Within DFT-PBEsol, Ti3VO6 (space group R3) (+2.25% uniaxial strain along [11-20], other dimensions held) is found to have a mean NN distance of 1.989 angstrom, a d<sub>min</sub>(V–first shell) of 2.035 angstrom and a d<sub>max</sub> from V to its first coordination shell of 2.053 angstrom.
CaZnPI (space group R3m) was studied in DFT-PBE, where its mass density equals 3.842 g cm⁻³, its mean NN distance equals 2.725 angstrom, its unit-cell parameter a equals 4.094 angstrom and its ⟨d⟩ from the Zn site to its 3 NNs equals 2.399 angstrom.